Within r2SCAN, AlP₃ [R3̄m] is found to have a formation energy per atom of -0.24 eV atom⁻¹.